Simulation summary

We ran r2SCAN+D3(BJ) on Ga substituting for Cd (site 4 of 5) in Cd7HgS7Se in Cm (1 in 14) and found that its ΔE_sub is 0.9 eV.

When Si substituting for C in MgHf2C in R3m (1 in 7) is calculated with MS0 (remark: doubtful: it includes the strain energy of another functional's geometry), the ΔE_sub is 2.6 eV.